Computed values

antimony sulfochloride (space group Pnma); a calculation of effective masses (r²SCAN on HSE06+D3's structure, without spin-orbit coupling); direction-averaged hole mass: 0.71 mₑ; electron effective mass for density of states calculations: 1.21 mₑ; electron effective mass along the lightest direction (r2SCAN): 0.30 mₑ; largest principal value of the conduction-band effective mass tensor: 1.72 mₑ; vertical energy gap from the conduction band edge to the next band up: 0.39 eV; hole density-of-states effective mass: 1.14 mₑ
MnGe3Te4 (space group P3m1); r²SCAN+rVV10, averaged at 300 K; direction-averaged hole mass: 0.06 mₑ
Li10Hf2MoN8 (space group C2/m); r²SCAN, averaged at 300 K; direction-averaged hole mass: 0.70 mₑ
Ca2CdP2 (space group Cmc2_1); r²SCAN, without spin-orbit coupling, averaged at 300 K; direction-averaged hole mass: 0.51 mₑ
GeIBr (space group P3m1); r²SCAN+rVV10, averaged at 300 K; direction-averaged hole mass: 1.27 mₑ
rubidium zirconate (space group Cmcm); r²SCAN, averaged at 300 K; direction-averaged hole mass: 2.33 mₑ
Y3InSb4O16 (space group P2); a calculation of effective masses (r²SCAN on HSE06's structure, without spin-orbit coupling); direction-averaged hole mass: 2.87 mₑ; electron effective mass for density of states calculations: 0.39 mₑ; m*_e along the lightest axis: 0.34 mₑ; largest principal value of the conduction-band effective mass tensor: 0.44 mₑ; vertical energy gap from the conduction band edge to the next band up: 2.14 eV; hole density-of-states effective mass: 3.90 mₑ
RbSbS2 (space group P-1); r²SCAN, averaged at 300 K; direction-averaged hole mass: 4.877 mₑ
Ca3MgSi2 (space group P2_1/m); r²SCAN, averaged at 300 K; direction-averaged hole mass: 0.45 mₑ
Ba2GaSbO6 (space group Fm-3m); r²SCAN, averaged at 300 K; direction-averaged hole mass: 1.90 mₑ
SrSnS3 (space group Pnma); r²SCAN, averaged at 300 K; direction-averaged hole mass: 1.02 mₑ
TlCrGeS4 (space group P2/m); r²SCAN, averaged at 300 K; direction-averaged hole mass: 0.67 mₑ
RbScZnPo3 (space group Cmcm); r²SCAN+rVV10, averaged at 300 K; direction-averaged hole mass: 0.27 mₑ
indium selenoiodide (space group Pnma); a calculation of effective masses (r²SCAN on HSE06+D3's structure, without spin-orbit coupling); direction-averaged hole mass: 0.85 mₑ; electron effective mass for density of states calculations: 0.23 mₑ; m*_e along the lightest axis: 0.22 mₑ; largest principal value of the conduction-band effective mass tensor: 0.26 mₑ; vertical energy gap from the conduction band edge to the next band up: 0.77 eV; hole density-of-states effective mass: 1.68 mₑ
BaAg2Se2 (space group I4_1/amd); r²SCAN+rVV10, averaged at 300 K; direction-averaged hole mass: 0.70 mₑ
LiCaSb (space group Pnma); r²SCAN+rVV10, averaged at 300 K; direction-averaged hole mass: 0.29 mₑ